Simulation summary

With HSE06 on r2SCAN geometries, we obtain for a Ga atom (bonded to 4 O; 2.50 Å from the defect) at an O vacancy holding one H (charge -1; as H on metal; the missing O was bonded to 2 Ga and 1 Zn; nearest metals Ga at 1.7 Å, Zn at 2.0 Å, Ga at 2.5 Å, Zn at 3.0 Å and Ga at 3.1 Å) in amorphous Ga-Zn-O with Ga:Zn = 2:1 (remark: such values missed their lab check; a learned potential made the glass; metals trap two of the electrons) a ⁷¹Ga QCC (C_Q) of 32.0 MHz.

Calculations on a Ga atom (bonded to 5 O; 3.72 Å from the defect) at an O vacancy with one H 2.6 Å away (charge -1; as H on metal; the missing O was bonded to 1 In and 2 Ga; the metals nearest to the vacant site are Ga at 1.4 Å, In at 1.9 Å, Ga at 2.1 Å, Zn at 3.1 Å and Ga at 3.4 Å) in non-crystalline In–Ga–Zn oxide with [In]:[Ga]:[Zn] = 1:4:1 with r2SCAN meta-GGA (remark: such values missed their lab check; a learned potential made the glass; metals trap two of the electrons, and in HSE06 such forms are almost never as stable as charge +1) yield a ⁷¹Ga QCC (C_Q) of 10.6 MHz and an electric field gradient asymmetry parameter of 0.56.

Calculations on a Ga atom (neighbours O at 1.81, 1.84, 1.87 and 1.89 Å; nearest metal Ga at 2.92 Å; 2.33 Å from the defect) at an O vacancy (charge +2; the missing O was bonded to 1 In, 2 Ga and 1 Zn; nearest metals Zn at 2.2 Å, Ga at 2.3 Å, Ga at 2.3 Å, In at 2.5 Å and Ga at 3.3 Å) in amorphous In-Ga-Zn oxide (In:Ga:Zn = 2:3:1) with LAK on r2SCAN geometries (remark: such values missed their lab check; a learned potential made the glass; includes a lasting rearrangement of the glass) yield a ⁷¹Ga QCC (C_Q) of -15.7 MHz and an electric field gradient asymmetry parameter of 0.62.

Calculations on a Ga atom (bonded to 4 O and 1 H; to 5 O without the defect; 1.77 Å from the defect) at an O vacancy holding two H (charge +2; as one H on metal and a hydroxyl; the missing O was bonded to 1 In and 2 Ga; nearest metals Ga at 1.8 Å, Ga at 2.0 Å, In at 2.6 Å, In at 3.3 Å and In at 3.3 Å) in amorphous In-Ga-O with In:Ga = 2:1 with r2SCAN meta-GGA (remark: such values missed their lab check; a learned potential made the glass; includes a lasting rearrangement of the glass) yield a ⁷¹Ga QCC (C_Q) of 12.4 MHz and an electric field gradient asymmetry parameter of 0.28.

Calculations on a Ga atom (bonded to 4 O; 3.87 Å from the defect) at interstitial H (charge -1; as H on metal; nearest metals Zn at 1.9 Å, In at 1.9 Å, Zn at 2.1 Å, Zn at 2.2 Å and In at 3.4 Å) in amorphous In-Ga-Zn oxide (In:Ga:Zn = 2:1:3) with r2SCAN meta-GGA (remark: such values missed their lab check; a learned potential made the glass; usually not the lowest form at this charge; includes a lasting rearrangement of the glass) yield a ⁷¹Ga QCC (C_Q) of 16.3 MHz and an electric field gradient asymmetry parameter of 0.72.

Calculations on a Ga atom (bonded to 5 O; 2.73 Å from the defect) at interstitial H (charge -1; as a hydroxyl; nearest metals Ga at 2.3 Å, Ga at 2.7 Å, Ga at 2.7 Å, Ga at 2.7 Å and In at 2.8 Å) in amorphous In-Ga-O with In:Ga = 1:5 with LAK on r2SCAN geometries (remark: such values missed their lab check; a learned potential made the glass; metals trap two of the electrons, and in HSE06 such forms are almost never as stable as charge +1; includes a lasting rearrangement of the glass) yield a ⁷¹Ga QCC (C_Q) of -13.6 MHz.

Calculations on a Ga atom (bonded to 4 O; 2.81 Å from the defect) at an O vacancy with one H 2.8 Å away (charge -1; as H on metal; the missing O was bonded to 3 Ga; the metals nearest to the vacant site are Ga at 1.5 Å, Ga at 1.6 Å, Ga at 2.3 Å, Ga at 2.9 Å and Ga at 3.1 Å) in amorphous Ga-Zn-O with Ga:Zn = 5:1 with HSE06 on r2SCAN geometries (remark: such values missed their lab check; a learned potential made the glass; metals trap two of the electrons) yield a ⁷¹Ga QCC (C_Q) of -20.3 MHz.

Calculations on a Ga atom (with a share of the trapped electrons; neighbours O at 1.86, 1.92 and 2.02 Å; nearest metal In at 2.68 Å; 2.37 Å from the defect) at interstitial H (charge -1; as a hydroxyl; nearest metals Ga at 2.3 Å, Ga at 2.4 Å, In at 2.8 Å, In at 3.0 Å and In at 3.1 Å) in amorphous In-Ga oxide (In:Ga = 3:1) with LAK on r2SCAN geometries (remark: such values missed their lab check; a learned potential made the glass; it may ionize in a larger cell; metals trap two of the electrons, and in HSE06 such forms are almost never as stable as charge +1) yield a ⁷¹Ga QCC (C_Q) of -18.4 MHz and an electric field gradient asymmetry parameter of 0.52.

Calculations on a Ga atom (bonded to 4 O; 3.79 Å from the defect) at interstitial H (charge +1; as a hydroxyl; nearest metals Zn at 2.3 Å, Zn at 2.4 Å, Ga at 2.5 Å, Zn at 2.8 Å and Zn at 3.0 Å) in amorphous Ga-Zn-O with Ga:Zn = 1:2 with LAK on r2SCAN geometries (remark: such values missed their lab check; a learned potential made the glass) yield a ⁷¹Ga QCC (C_Q) of 22.9 MHz.

With HSE06 on r2SCAN geometries, we obtain for a Ga atom (bonded to 4 O; 3.19 Å from the defect) at an O vacancy holding one H (charge +1; as H on metal; the missing O was bonded to 2 Ga and 1 Zn; nearest metals Ga at 1.8 Å, Zn at 2.1 Å, Ga at 2.8 Å, Zn at 2.9 Å and Ga at 3.2 Å) in amorphous Ga-Zn oxide (Ga:Zn = 1:1) (remark: such values missed their lab check; a learned potential made the glass) a ⁷¹Ga QCC (C_Q) of 14.9 MHz.

With r2SCAN meta-GGA, we obtain for a Ga atom (bonded to 4 O; to 5 O without the defect; 2.44 Å from the defect) at interstitial H (charge -1; as H on metal; nearest metals In at 1.7 Å, Ga at 2.4 Å, Ga at 2.9 Å, In at 2.9 Å and In at 3.2 Å) in non-crystalline In–Ga–Zn oxide with [In]:[Ga]:[Zn] = 3:1:1 (remark: such values missed their lab check; a learned potential made the glass; usually not the lowest form at this charge) a ⁷¹Ga QCC (C_Q) of 29.1 MHz and an electric field gradient asymmetry parameter of 0.39.

With r2SCAN with semicore states, we obtain for a Ga atom (bonded to 4 O at 1.79 to 1.94 Å) in amorphous In-Ga-O with In:Ga = 1:1 (melt-quench model no. 6, without defects) (remark: such values missed their lab check; a learned potential made the glass) a ⁷¹Ga QCC (C_Q) of -29.9 MHz.

Calculations on a Ga atom (bonded to 4 O at 1.83 to 1.96 Å) in amorphous Ga<sub>2</sub>O<sub>3</sub> (melt-quench model no. 7, without defects) with r2SCAN with semicore states (remark: such values missed their lab check; a learned potential made the glass) yield a ⁷¹Ga QCC (C_Q) of 25.6 MHz.

With r2SCAN meta-GGA, we obtain for a Ga atom (bonded to 4 O; 3.57 Å from the defect) at an O vacancy with one H 2.9 Å away (charge -1; as H on metal; the missing O was bonded to 2 In, 1 Ga and 1 Zn; the metals nearest to the vacant site are Ga at 1.6 Å, In at 1.9 Å, Zn at 2.3 Å, In at 2.3 Å and Zn at 3.0 Å) in non-crystalline In–Ga–Zn oxide with [In]:[Ga]:[Zn] = 2:1:1 (remark: such values missed their lab check; a learned potential made the glass; it may ionize in a larger cell; metals trap two of the electrons, and in HSE06 such forms are almost never as stable as charge +1) a ⁷¹Ga QCC (C_Q) of -23.0 MHz and an electric field gradient asymmetry parameter of 0.76.

With LAK on r2SCAN geometries, we obtain for a Ga atom (bonded to 4 O; 3.32 Å from the defect) at interstitial H (charge -1; as H on metal; nearest metals Zn at 1.6 Å, Ga at 2.2 Å, Ga at 2.6 Å, Ga at 3.0 Å and Zn at 3.1 Å) in non-crystalline In–Ga–Zn oxide with [In]:[Ga]:[Zn] = 1:1:4 (remark: such values missed their lab check; a learned potential made the glass; usually not the lowest form at this charge; includes a lasting rearrangement of the glass) a ⁷¹Ga QCC (C_Q) of 14.0 MHz.

With r2SCAN meta-GGA, we obtain for a Ga atom (bonded to 4 O; 2.82 Å from the defect) at interstitial H (charge -1; as H on metal; nearest metals Ga at 1.6 Å, In at 2.5 Å, Ga at 2.7 Å, Ga at 2.8 Å and In at 3.5 Å) in amorphous In-Ga-O with In:Ga = 1:2 (remark: such values missed their lab check; a learned potential made the glass; usually not the lowest form at this charge; includes a lasting rearrangement of the glass) a ⁷¹Ga QCC (C_Q) of -14.4 MHz and an electric field gradient asymmetry parameter of 0.64.

With r2SCAN meta-GGA, we obtain for a Ga atom (bonded to 4 O; 2.89 Å from the defect) at an O vacancy holding two H (charge +2; as one H on metal and a hydroxyl; the missing O was bonded to 2 Ga and 1 Zn; nearest metals Ga at 1.8 Å, Ga at 1.9 Å, Zn at 2.6 Å, Zn at 3.2 Å and Ga at 3.4 Å) in non-crystalline In–Ga–Zn oxide with [In]:[Ga]:[Zn] = 1:3:6 (remark: such values missed their lab check; a learned potential made the glass) a ⁷¹Ga QCC (C_Q) of 20.2 MHz and an electric field gradient asymmetry parameter of 0.43.

Calculations on a Ga atom (neighbours O at 1.83, 1.84, 1.89 and 1.90 Å; nearest metal Zn at 2.78 Å; 2.92 Å from the defect) at an O vacancy (charge +2; the missing O was bonded to 1 Ga and 2 Zn; nearest metals Zn at 1.8 Å, Zn at 1.8 Å, Ga at 2.9 Å, Zn at 3.1 Å and Zn at 3.5 Å) in amorphous Ga-Zn-O with Ga:Zn = 1:5 with LAK on r2SCAN geometries (remark: such values missed their lab check; a learned potential made the glass) yield a ⁷¹Ga QCC (C_Q) of 23.6 MHz and an electric field gradient asymmetry parameter of 0.65.

Calculations on a Ga atom (bonded to 5 O; 3.84 Å from the defect) at an O vacancy holding two H (charge 0; as two H on metals; the missing O was bonded to 2 In, 1 Ga and 1 Zn; nearest metals Zn at 1.7 Å, Ga at 2.0 Å, In at 2.8 Å, In at 2.8 Å and In at 3.2 Å) in non-crystalline In–Ga–Zn oxide with [In]:[Ga]:[Zn] = 3:2:1 with LAK on r2SCAN geometries (remark: such values missed their lab check; a learned potential made the glass; includes a lasting rearrangement of the glass; the sign means little, as η is near 1) yield a ⁷¹Ga QCC (C_Q) of -19.6 MHz.

With LAK on r2SCAN geometries, we obtain for a Ga atom (bonded to 4 O at 1.80 to 1.91 Å) in amorphous In-Ga-Zn oxide (In:Ga:Zn = 1:1:2) (defect-free, quenched sample 7) (remark: such values missed their lab check; a learned potential made the glass; the sign means little, as η is near 1) a ⁷¹Ga QCC (C_Q) of -18.7 MHz.

Calculations on a Ga atom (bonded to 6 O; 3.77 Å from the defect) at interstitial H (charge -1; as H on metal; nearest metals In at 1.8 Å, Zn at 2.5 Å, Ga at 2.9 Å, In at 3.1 Å and Ga at 3.1 Å) in amorphous InGaZnO4 (cooled at 3 K/ps) with r2SCAN meta-GGA (remark: such values missed their lab check; a learned potential made the glass; usually not the lowest form at this charge; includes a lasting rearrangement of the glass) yield a ⁷¹Ga QCC (C_Q) of 10.6 MHz and an electric field gradient asymmetry parameter of 0.57.

Calculations on a Ga atom (bonded to 5 O; to 4 O without the defect; 3.47 Å from the defect) at an O vacancy (charge +2; the missing O was bonded to 2 In, 1 Ga and 1 Zn; nearest metals Ga at 2.1 Å, In at 2.3 Å, Zn at 2.6 Å, In at 3.1 Å and Zn at 3.3 Å) in amorphous In-Ga-Zn oxide (In:Ga:Zn = 1:2:1) with HSE06 on r2SCAN geometries (remark: such values missed their lab check; a learned potential made the glass) yield a ⁷¹Ga QCC (C_Q) of 14.4 MHz.